Calculated properties

| compound | symmetry | system | functional | remark | computed HOMO-LUMO gap [eV] |
|---|---|---|---|---|---|
| ordered AlP₀.₂Sb₀.₈ | R3m | Pb(Al) center (site 1 of 5), 1 of 20 replaced | PBEsol | doubtful: the moment doesn't fit the electron count, so bands are partly filled on this k-mesh | 0.000 |
| SbS | P3̄m1 | Te(Sb) center (site 2 of 3), 1 of 18 replaced | r2SCAN-L | - | 0.000 |